Calculated properties

DFT-r2SCAN gives BaZnSn [#194] an atomic volume of 31.7 Å^3/atom.

DFT-r2SCAN predicts that BaSrPd$_4$In$_2$ [#187] has an atomic volume of 24.9 Å^3/atom.

r²SCAN+rVV10 gives Cs$_2$TeAt$_6$ [#225] an atomic volume of 47.4 Å^3/atom.

DFT-r2SCAN predicts that LiHfAl$_6$ [#123] has an atomic volume of 16.4 Å^3/atom.